Q: What does PBEsol+DMFT give for TiSe<sub>2</sub>Cl<sub>2</sub> [P-1, #2] (in the ZrSe<sub>2</sub>Cl<sub>2</sub> lattice)?
A: The largest lasting moment of a d shell in the paramagnet is 0.039 μB and the largest instantaneous moment of a d shell is 1.383 μB.